Within r2SCAN on HSE06 geometries, a magnesium–zirconium defect pair (Mg_Al–Zr_Al) in AlN (aluminum nitride) (charge +1, spin 1/2, about Cs symmetry, nucleus: Al with 4 N at 1.87 to 1.91 Å, 1.91 Å from the atom with the most spin, mean of 2 alike) (remark: the isotropic part lacks core polarization) is found to have an isotropic ²⁷Al HFCC of -23.0 MHz and a ²⁷Al anisotropic hyperfine constant b (A∥ = a + 2b) of 0.70 MHz.
C on Al's site next to Ga on Al's site in α-Al2O3 (space group R-3c) (charge +2, spin 1/2, about C1 symmetry, nucleus: Al with 6 O at 1.83 to 1.97 Å, 1.86 Å from the atom with the most spin) was studied in DD-PBE0 on HSE06 geometries (remark: the isotropic part lacks core polarization), where its isotropic ²⁷Al HFCC equals -27.4 MHz and its ²⁷Al anisotropic hyperfine constant b (A∥ = a + 2b) equals 1.27 MHz.